{"compound": "Cs2MnCdBr6", "space_group": "P-6m2", "system": "2 + 2 superlattice", "method": "HSE06", "remark": "not the ground state", "net spin moment [μ_B/atom]": 0.5}
{"compound": "Rh₂SrB₂", "space_group": "Fddd, orthorhombic", "method": "r²SCAN", "E_form [eV/atom]": -0.6}
{"compound": "Y₄C₂SeS", "space_group": "R3m, rhombohedral", "system": "(1,1) superlattice", "method": "r²SCAN", "electron band mass [mₑ]": 0.30}
{"compound": "RuAlTi", "space_group": "Pmma, orthorhombic", "system": "(2,2) superlattice", "method": "PBEsol", "mean bond length at the Ru site for 12-fold coordination [Å]": 2.706}
{"compound": "InTi₂Hf₂", "space_group": "Pmmm, orthorhombic", "system": "(1,1) superlattice", "method": "r²SCAN", "density [g/cc]": 9.365, "⟨d_NN⟩ [Å]": 2.964, "length of lattice vector a [Å]": 3.207, "b lattice parameter [Å]": 4.057, "unit-cell edge length c [Å]": 15.47, "mean bond length at the Ti site for 12-fold coordination [Å]": 3.045}
{"compound": "Pb₂H₂O₂ClBr", "space_group": "P3m1, trigonal", "method": "DD-RSH-CAM", "calculated band gap [eV]": 4.9}
{"compound": "NbTaS₄", "space_group": "P3̄m1, trigonal", "system": "(4,4) superlattice", "method": "HSE06+D3(BJ)", "average DOS within approximately ±0.4 eV of the Fermi level [states/eV per atom]": 0.561}
{"compound": "CrSCl (chromium sulfide chloride)", "system": "sheet", "method": "HISS", "largest atomic spin magnetic moment [Bohr magnetons]": 3.024}